First-principles data

1. amorphous In-Ga-Zn oxide (In:Ga:Zn = 10:1:1), Zn atom (bonded to 5 O; 2.16 Å from the defect) at an O vacancy (charge +2; the missing O was bonded to 2 In and 1 Zn; nearest metals In at 2.1 Å, Zn at 2.2 Å, In at 2.6 Å, In at 3.3 Å and In at 3.4 Å): DFT (r2SCAN) (remark: such values missed their lab check; a learned potential made the glass) nuclear quadrupole coupling constant C_Q of ⁶⁷Zn 19.9 MHz, quadrupole asymmetry parameter η 0.85
2. a-InGaZnO4 at a low density of 4.75 g/cm³, In atom (with a share of the trapped electrons; neighbours O at 2.28 and 2.30 Å; nearest metal Zn at 3.39 Å; 3.65 Å from the defect) at an O vacancy holding one H (charge -1; as H on metal; the missing O was bonded to 2 In and 1 Ga; nearest metals Ga at 1.6 Å, In at 2.3 Å, Ga at 3.3 Å, In at 3.6 Å and In at 3.7 Å): r2SCAN ΔSCF (remark: not checked against measurements; a learned potential made the glass; metals trap two of the electrons, and in HSE06 such forms are almost never as stable as charge +1; without the cell's charged background, about 0.2 eV higher per unit of positive charge) In 3d binding energy relative to the average for indium in the defect-free film -0.11 eV
3. O2 molecule at an interstitial site in amorphous InGaZnO with an In:Ga:Zn ratio of 3:1:1, at a site beside a void where it rests at charge 0 as a triplet O2 molecule, with O bonded to no metal, and O bonded to In at 2.61 Å: HSE06 (relaxed in HSE06) (remark: a learned potential made the glass; not checked against measurements, and a related check on crystals missed; one site in one model) E_CBM - E(-2/0) 0.15 eV, E_CBM - E(-1/0) 0.40 eV, E_CBM - E(-2/-1) -0.11 eV
4. single Ga-for-Nb substitution 1.2 Å under the terminating Si plane of NbSi2(10-12): BEEF-vdW on rescaled rev-vdW-DF2 geometries (remark: the same calculation in rev-vdW-DF2 missed its lab check on pure metals) substitution energy of Ga for Nb (Ga referenced to gas-phase GaH3 minus 3/2 H2, Nb to solid Nb) 0.39 eV, segregation energy relative to the equivalent site 4.1 Å below the surface (negative if this site is favored) -2.21 eV
5. solid Ga2(C6H12NO)2(Me)4 (C6H12NO has SMILES CC([O-])=NC(C)(C)C), molecular crystal, space group P-1, hypothetical packing copied from the Al analogue: rev-vdW-DF2 d_avg(Ga–N) 2.121 angstrom, d_avg(Ga–O) 2.254 angstrom, d_avg(Ga–C) 1.968 angstrom, smallest intermolecular C–H separation 2.78 angstrom, closest approach of hydrogen atoms in different molecules 2.22 angstrom, closest approach of carbon atoms in different molecules 3.60 angstrom
6. Ti_Mo in the outermost atomic layer of Mo(110): rev-vdW-DF2 (remark: this method missed its lab check on pure metals) substitution energy of Ti for Mo relative to bulk Ti and bulk Mo -1.01 eV, segregation energy relative to the equivalent site 4.4 Å below the surface (negative if this site is favored) -0.09 eV
7. surface-hydroxylated m-HfO2(-111) (2.3 OH_t and 2.3 OH_br per nm²), C atom (bonded to 3 H and C) of intact adsorbed butanal, coverage 0.76 per nm²: PBEsol ΔSCF on r2SCAN+rVV10 geometries (remark: its lab check passed, but had no case like this; a bond of the surface opens) C 1s XPS peak position on a binding-energy scale zeroed at the adsorbate-free surface's vacuum level and calibrated with one measured line 289.75 eV
8. pristine TiN(100), N atom (bonded to N, and to Ti of the surface) of intact adsorbed N2, coverage 0.86 per nm²: PBEsol ΔSCF on r2SCAN+rVV10 geometries (remark: not checked against measurements) N 1s binding energy shift relative to N bonded to N in gas-phase N2, after adding the work function of the adsorbate-free surface -6.78 eV
9. OH adsorbed on GaN(0001) with NH2 on 3/4 of the top Ga atoms and NH3 on the remaining 1/4, coverage 0.95 per nm², intact: r2SCAN+rVV10 (remark: the slab has an unscreened polarization field; at best metastable, as a reacted form is lower in r2SCAN+rVV10) net Bader charge of the adsorbate -0.36 e, adsorption-induced vacuum level shift 0.22 eV, magnitude of the net Hirshfeld spin moment on the adsorbate 0.58 μB
10. cyclo[CH2CH2CHCHCH] adsorbed on Hf/N-terminated HfN(100): r2SCAN+rVV10//rev-vdW-DF2 (remark: the same calculation in rev-vdW-DF2 missed its lab check; the program warned about an electronic state) ΔEf [CH4(g)/H2(g) reference] 4.22 eV
11. clean W(110) compared with amorphous TiO2 with an OH density of 4.1 nm⁻², initial uptake of tetrakis(dimethylamido)hafnium after the inhibitor trimethoxy(propyl)silane (100 Pa; a layer with a one-molecule gap in each cell wherever it stays), precursor at 10 Pa: transition-state theory on r2SCAN+rVV10 (no better than guessing on published processes) (remark: this method missed its lab check on sticking probabilities; first steps on ideal surfaces, not a film's selectivity; one patch of a glass that a learned potential made; this approach missed its lab check on selectivity; uptake on TiO2 is rough) base-10 logarithm of the uptake rate on W(110) relative to TiO2 at 150 °C 0.2
12. CO adsorbed on Al/Ir-terminated IrAl(110): detailed balance with unit sticking on r2SCAN+rVV10//rev-vdW-DF2 (remark: the same calculation in rev-vdW-DF2 missed its lab check on binding energies) desorption rate constant at 200 °C, log10(k/s⁻¹) -9.0, desorption rate constant at 300 °C, log10(k/s⁻¹) -4.7, desorption rate constant at 400 °C, log10(k/s⁻¹) -1.7